| Crystal | Space group | Theory | Volume per atom [A^3/atom] |
|---|---|---|---|
| K3Na2I5 | Immm | PBEsol | 38.9 |
| Mg2NiBr6 | C2/m, #12 | r²SCAN+rVV10 | 25.5 |